Computed values

* Mg1 O3 Pt1 [R3c, no. 161]: r2SCAN+D3(BJ) CBM effective mass 1.71 mₑ
* Zn2SiO4 (zinc silicate) [Cmmm, no. 65]: PBEsol CBM effective mass 0.25 mₑ
* Cd2 Mg2 S1 Te3 [Amm2, no. 38]: PBEsol CBM effective mass 0.14 mₑ
* Cd2GeO4 (cadmium orthogermanate) [C2/m, no. 12]: PBEsol CBM effective mass 0.19 mₑ [experimental value: Cd2GeO4 (amorphous): electron mass = 0.33 m_e]
* Ca2SrBr6 [P-62m]: r²SCAN CBM effective mass 0.61 mₑ
* Cd1 Mg2 Se4 Zn1 [I-42m, no. 121]: PBEsol CBM effective mass 0.13 mₑ
* Cd2 Mg2 S1 Se3 [P3m1, no. 156]: r2SCAN+D4 CBM effective mass 0.18 mₑ
* Ba3 Be1 N2 Se1 [P4/mmm, no. 123]: r²SCAN CBM effective mass 0.43 mₑ
* Ga1 Ge1 K1 S2 Se2 [C2, no. 5]: r2SCAN+D3(BJ) (remark: doubtful) CBM effective mass 1.11 mₑ
* Ca2 F6 Hg1 [Immm, no. 71]: LDA CBM effective mass 0.65 mₑ
* Mn2 O4 V1 [C2/m, no. 12]: r²SCAN (remark: not the ground state; doubtful) CBM effective mass 2.15 mₑ
* Ga1 In1 N5 Sc1 Y2 [Cm, no. 8]: r2SCAN+D3(BJ) CBM effective mass 0.34 mₑ